* InAuCuBi (space group P3m1), (11-20) surface plane, 4.3 Å thick layer: DFT (r2SCAN) (remark: doubtful) electronic density of states near the Fermi level (within about 0.2 eV) 0.544 states/eV per atom
* AcFBrI (space group R3m): r2SCAN+D3(BJ) computed smallest direct gap 4.095 eV